Computed values

With r²SCAN, we obtain for AlC2Ti3VZn in No. 8 an atomic volume of 13.2 A^3/atom.
Calculations on the (0001) surface plane of Pd3Pt2Y in No. 166 (slab thickness = 7.0 Å) with r²SCAN+SOC yield an E_vac − E_F of 4.21 eV.
With GGA-PBEsol, we obtain for a neutral Al-on-Pt antisite (site 2 of 3) in Sr2Pt4CuAl3 in P-4m2 (30-atom cell) a density of states within about 0.4 eV of the Fermi energy of 0.433 states/eV per atom.
Calculations on Te substituting for P (site 3 of 8) in InGa7P8 in R3m (1 in 24) with r²SCAN+D3(BJ)-ATM+SOC (remark: doubtful: it includes the strain energy of another functional's geometry) yield a substitutional energy of 1.76 eV.